rev-vdW-DF2//r2SCAN+rVV10 predicts that the reaction B2H6(g) → BH3* + BH3(g) (dissociative adsorption; one BH3 stays on the B atom) at the two atoms of one dimer (bare Ge and bare B) on H-terminated Ge(001)-(2×1) except at the reaction site (2.56 nm² cell) (remark: not checked against measurements) has a reaction energy (from the separated reactants to the separated products) of 0.10 eV.

HSE06 on r2SCAN geometries gives an In atom (bonded to 5 O; 3.26 Å from the defect) at an O vacancy holding one H (charge +1; as H on metal; the missing O was bonded to 1 In and 3 Zn; nearest metals Zn at 1.7 Å, In at 1.9 Å, Zn at 2.2 Å, Zn at 2.7 Å and In at 3.3 Å) in amorphous In-Zn oxide (In:Zn = 1:2) (remark: such values missed their lab check, which had only other elements; a learned potential made the glass) a quadrupole coupling C_Q of ¹¹⁵In of 297 MHz.

r2SCAN+rVV10 gives the reaction Hf(NMe2)2* + F* + HNMe2(g) → Hf(NMe2)3* + HF(g) at a top Hf atom (originally bonded to 6 F) on amorphous HfOF₂ model (1.39 nm² cell) (remark: not checked against measurements; one site of one small amorphous model) a reaction energy of the ligand's uptake of 1.20 eV.

r2SCAN meta-GGA predicts that Rh migration by the interstitial mechanism in Ta4N3 in I4/mmm (vacancy-ordered rock-salt structure) has a Bader charge of Rh (at the transition state) of -1.41 e, a magnetic moment of Rh (at the transition state) of 0 μB, a relaxation volume (at the transition state) of 20.7 Å³, a shortest Rh-Ta distance (at the transition state) of 2.37 Å and a shortest Rh-N distance (at the transition state) of 2.91 Å.